Computed values

HSE06 ΔSCF on r²SCAN+rVV10 geometries gives a C atom (in a molecule with no bond to the surface; bonded to 3 H and C; one of 2 alike) of intact adsorbed SiMe3(NEt2) on SiO₂(101) (α-cristobalite, single SiOH: 4.9 nm⁻²) (adsorbed at a surface density of 0.61 × 10¹⁴ per cm²) (remark: its lab check passed, but had no case like this) a C 1s core-level binding energy (CLBE, from the surface's pre-adsorption vacuum level, aligned to one measured peak) of 290.21 eV.